DFT results

When dissolved Ru in TaN [P-6m2] (rich limits set by the pure elements or spontaneous vacancies, ignoring other compounds) is calculated with optB86b-vdW on r²SCAN geometries (remark: the same calculation in r2SCAN missed its lab check; may not be converged with the cell's size; this route is in doubt), the equilibrium E$_{a}$ for N-vacancy-assisted diffusion from the ground-state site, Ta-rich is 8.33 eV and the equilibrium activation energy for diffusion by the N vacancy mechanism, relative to its most stable site (N-rich limit) is 16.33 eV.
When an interstitial ruthenium atom in α-Al$_{2}$O$_{3}$ [R$\bar{3}$c, No. 167] (M$_{tot}$ = 1 μ_B at q = +3, M$_{tot}$ = 0 μ_B at q = +2, metastable state at q = +2) is calculated with HISS (remark: this method missed its lab check), the trap level E$_{t}$ − E$_{v}$ (+2/+3) is 2.92 eV and the trap depth E$_{c}$ − E$_{t}$ (+2/+3) is 6.53 eV.
When free-standing monolayer 2H-WS2 is calculated with dielectric-dependent range-separated hybrid r²SCAN, the calculated band gap is 2.93 eV.
We ran r²SCAN+rVV10 on the etch step (*O)SiF3 + FNO(g) → *ONO + SiF4(g) (FNO breaking the last Si-O back bond; once the site has reacted with 1 HF) on F-terminated α-quartz SiO$_{2}$(0001) (9.7 F/nm²) (simulation cell of 1.44 nm²) (remark: one edge is a state of the slab's back) and found that its slab HOMO energy vs. vacuum before the reaction step is -9.24 eV, its slab conduction band minimum (CBM) including surface states, relative to vacuum, before reaction is -2.67 eV, its highest occupied energy level of the slab relative to vacuum after the reaction step and removal of any gaseous product is -8.75 eV and its lowest unoccupied energy level of the slab relative to vacuum after the reaction step and removal of any gaseous product is -5.22 eV.